compound	space group	case	method	remark	result
unfunctionalized TiN(100)	-	ordered monolayer of the carboxylic acid C3H6O2 (R-COOH → RCOO* + ½ H2, R = ethyl), 3.74 molecules/nm², 1 per cell	r2SCAN+rVV10 on rev-vdW-DF2 geometries	this kind of calculation missed its lab check; such changes were mostly too negative	work-function modification Δϕ due to the coating 0.18 eV
silicon	-	vacancy, charge +1, spin 1/2, about D2d symmetry, nucleus: Si with 4 Si at 2.35 to 2.39 Å, 3.9 Å from the atom with the most spin, mean of 8 alike	PBEsol on HSE06 geometries	the ground state is unsure; may not be the lowest state of this charge; not fully relaxed; not the lowest state that a search found; the isotropic part lacks core polarization	²⁹Si isotropic hyperfine coupling constant -7.11 MHz; b(²⁹Si) (A∥ = a + 2b) -1.92 MHz
low quartz (silica)	-	silver incorporated on the silicon sublattice, charge -2, spin 1/2, about C2 symmetry, nucleus: Si with 4 O at 1.55 to 1.66 Å, 3.34 Å from the atom with the most spin, mean of 2 alike	DFT-HSE06	the isotropic part lacks core polarization	²⁹Si isotropic hyperfine coupling constant -3.27 MHz; b(²⁹Si) (A∥ = a + 2b) -1.03 MHz
rocksalt scandium arsenide	-	at the r2SCAN equilibrium geometry	r2SCAN with spin–orbit coupling	-	G/A (ballistic) across (001) 0.140 ×10¹⁵ S/m²; G/A (ballistic) across (110) 0.141 ×10¹⁵ S/m²; G/A (ballistic) across (111) 0.144 ×10¹⁵ S/m²
AlCl on an otherwise clean Cu(111) surface	-	1.14 intact molecules per nm²	RPBE	-	shortest adsorbate–surface Al–Cu distance 2.44 Å
gas-phase reaction Hf(CF3)(OMe)3 → Hf(OMe)3 + CF3	-	-	PBE0-D3(BJ)	-	R(Hf-C_LG) in the reactant, LG = leaving group 2.308 Å; total Wiberg-Mayer bond index to the leaving ligand 0.68; relaxed force constant of the cleaved bond, before cleavage 168 N/m; Q<sub>Bader</sub>(L), L = leaving ligand, reactant geometry -0.67 e; electronic dissociation energy to unrelaxed fragments 364 kJ mol⁻¹
MeSO3H adsorbed on W(110), with half a layer of O in threefold hollows (2×1)	-	0.88 intact molecules per nm²	r2SCAN+rVV10	at best metastable, as a reacted form is lower in r2SCAN+rVV10	surface deformation energy 0.23 eV; adsorbate deformation energy 0.33 eV; interaction energy of adsorbate and substrate frozen in their adsorbed geometries -1.72 eV; change in nonlocal dispersion energy on adsorption -0.39 eV
interstitial O at the asymmetric 40.5° grain boundary (5 -14 3)/(-5 -13 6) (Σ23) in bcc Mo	-	site ranked 3 of 86 from the most stable by a learned potential, 0.66 solute atoms per nm²	DFT-r2SCAN	not checked against measurements	segregation energy E<sub>seg</sub>, referenced to the lowest-energy site in bulk Mo (negative means segregation is favorable) -2.46 eV
gaseous GaCl(AsH3)	-	name: (arsine)chlorogallium	ωB97M-V//ωB97X-D3(BJ)	-	cation relaxation energy (E<sub>relaxed</sub> − E<sub>neutral</sub> geometry) -0.78 eV; change in anion energy upon geometry optimization from the neutral structure -0.13 eV
gaseous LaCl3(NHMe2)	-	-	PBE0-D3(BJ)	-	central-atom-to-ligand La-Cl distance 2.615 Å; central-atom-to-ligand La-N distance 2.578 Å; IAO net atomic charge on the central lanthanum atom 1.12 e; Bader charge of the central La atom 2.09 e
isolated neutral He–Si atom pair	-	lowest electronic state found, head-on collision, vs. center-of-mass energy	scalar-relativistic CCSD(T)	not checked against measurements	internuclear separation at closest approach for E = 1 eV 1.581 Å; internuclear separation at closest approach for E = 3 eV 1.253 Å; internuclear separation at closest approach for E = 10 eV 0.975 Å; internuclear separation at closest approach for E = 30 eV 0.754 Å; internuclear separation at closest approach for E = 100 eV 0.523 Å; internuclear separation at closest approach for E = 300 eV 0.3162 Å
planar-constrained hexagonal h-GaN with 25% of the cations replaced by Mg and 25% by Hf	-	fully relaxed, single Ga<sub>24</sub>Mg<sub>12</sub>Hf<sub>12</sub>N<sub>48</sub> SQS	HSE06 on r2SCAN+rVV10 geometries	this method missed its lab check	calculated band gap (counting any defect levels) 2.6 eV
rutile TiO<sub>2</sub> codoped with 2 Ga_Ti and 1 W_Ti per 8 f.u.	-	lowest-energy configuration found, relaxed to zero stress, space group C2, ideal rutile axes with a ≤ b, single domain at 0 K and constant strain	r2SCAN+rVV10 with PBEsol's Born charges and ε∞	this method missed its lab check; functionals disagree over twofold along one direction; functionals disagree on whether it's polar; the cell is polar, so this may be a frozen ferroelectric's response; undoped rutile TiO2 comes out much too soft	smallest principal component of the static permittivity tensor 54.4; median eigenvalue of the static permittivity tensor ε<sub>s</sub> 63.6; maximum principal static relative permittivity 269
Pca2_1 ZrO<sub>2</sub> (010) slab in vacuum (6 cation layers)	-	top and bottom surfaces each with 1 NH replacing oxygen per 27 Å² cell, polar direction c	one-shot HSE06 on r2SCAN+rVV10 orbitals and geometries	this method missed its lab check; sensitive to the arrangement of H; the k-mesh can miss a band edge	ionization energy (IE) from the bulk VBM to the mean vacuum level of the two faces 7.56 eV
a-Si<sub>2</sub>N<sub>2</sub>O (NH<sub>2</sub>: 1.7 nm⁻², OH: 3.4 nm⁻², NH: 3.4 nm⁻²)	-	reaction PH2(tBu) → C4H10P* + H* (by P-H scission, with the H going to the surface's N or O, opening one of the surface's Si-N bonds; PH2(tBu) = (tert-butyl)phosphine), 1.18 nm² supercell, gas pressure 10 Pa	transition-state theory on optB88-vdW//r2SCAN+rVV10	r2SCAN+rVV10 missed its lab check on sticking probabilities; its edge-sharing tetrahedra may be unusually reactive; one patch of a glass that a learned potential made; the product can fall back, so it assumes a further step that takes 1 s; the slab has a lower form	log10 of the site-normalised net rate (s⁻¹) at 150 °C, parallel reactions not considered -15.7; log10 of the site-normalised net rate (s⁻¹) at 250 °C, parallel reactions not considered -12.8; log10 of the site-normalised net rate (s⁻¹) at 350 °C, parallel reactions not considered -11.0; log10 of the site-normalised net rate (s⁻¹) at 450 °C, parallel reactions not considered -11.0
YAl<sub>2</sub>	Fd-3m	aluminum antisite on the yttrium site	PBEsol + dilute-defect thermodynamics	not checked against measurements	effective defect formation energy E<sub>f</sub>,eff from the local Arrhenius slope of concentration at 300 °C, stoichiometric compound 1.70 eV; Arrhenius formation energy at 300 °C in Al-rich material (0.2 at.% excess Al) 0.00 eV; Arrhenius formation energy at 300 °C in Y-rich material (0.2 at.% excess Y) 3.42 eV
germanium	-	tellurium at a substitutional site	DFT-HSE06	an unsure finite-size correction; this method missed its lab check on levels	zero-phonon transition energy for hole capture by the q = +1 defect 0.53 eV; Franck–Condon relaxation energy on hole trapping by the +1 charge state 0.14 eV; average phonon energy ⟨ħω⟩ for hole trapping at a defect of charge +1 25 meV; HR factor S, lower limit (h⁺ capture, charge state +1) 5.4; classical barrier ΔE<sub>b</sub> for non-radiative hole capture in the +1 charge state 0.29 eV; PL band maximum ħω_max for radiative capture of a VBM hole in charge state +1 0.40 eV
amorphous InGaZnO<sub>4</sub>	-	Ga atom (bonded to 5 O at 1.85 to 2.12 Å), pristine, quenched model 3	HSE06 on r2SCAN geometries	such values missed their lab check; a learned potential made the glass	⁷¹Ga quadrupolar coupling constant C_Q 17.3 MHz
gaseous nBuOH	-	name: 1-butanol	ωB97M-V//ωB97X-D3(BJ)	-	O 2p character of the orbital vacated on vertical ionization 59 %; H 1s character of the orbital vacated on vertical ionization 21 %; C 2p character of the orbital vacated on vertical ionization 18 %; √⟨r²⟩ of the orbital emptied upon vertical ionization 1.6 Å
a-InGaZnO (In:Ga:Zn = 10:1:1)	-	O atom (bonded to 2 In and 1 Ga; 3.80 Å from the defect) at an O vacancy holding two H (charge +2; as one H on metal and a hydroxyl; the missing O was bonded to 4 In; nearest metals In at 2.1 Å, In at 2.2 Å, In at 2.3 Å, In at 2.3 Å and In at 3.4 Å)	HSE06 on r2SCAN geometries	such values missed their lab check; a learned potential made the glass; the sign means little, as η is near 1	electric quadrupole coupling constant C_Q of the O-17 nucleus 4.16 MHz
hafnium oxide	Pca2<sub>1</sub>	titanium–nitrogen complex (Ti<sub>Hf</sub>–N<sub>O</sub>), ground-state configuration in each charge state	DFT-r2SCAN	its two charges lie on unlike sites or axes; not checked against measurements	(+1/-1) transition level above the valence band 1.26 eV; pressure coefficient of the (+1/-1) transition level relative to the valence band maximum -1 meV/GPa; pressure coefficient of the (+1/-1) transition level relative to the conduction band, as depth below the CBM 12 meV/GPa
Co substituting for one Ir atom 4.6 Å beneath the stepped Ir(211) surface	-	-	RPBE on rescaled rev-vdW-DF2 geometries	the same calculation in rev-vdW-DF2 missed its lab check on pure metals	substitutional defect formation energy E<sub>f</sub> (μ_Co from ferromagnetic bulk Co, μ_Ir from bulk Ir) 0.11 eV
gas-phase ion-pair formation e⁻ + TiCpCl → TiCp⁺ + Cl⁻ + e⁻	-	-	r2SCAN-D4//ωB97X-D3(BJ)	not checked against measurements	E<sub>th</sub> (thermochemical, 0 K) 7.48 eV
amorphous-Al<sub>2</sub>O<sub>3</sub>/bixbyite-In<sub>2</sub>O<sub>3</sub>(001) stack	-	model's 10 O atoms bonded to two Al and two In in the amorphous Al2O3 in a stack	PBEsol on HSE06 geometries	atoms' shifts narrowly missed their lab check; one small model of the interface; includes this model's interface dipole	mean initial-state O 1s binding-energy shift (relative to the mean line inside the bixbyite In2O3) 0.10 eV; lowest initial-state O 1s binding-energy shift (relative to the mean line inside the bixbyite In2O3) -0.39 eV; highest initial-state O 1s binding-energy shift (relative to the mean line inside the bixbyite In2O3) 0.51 eV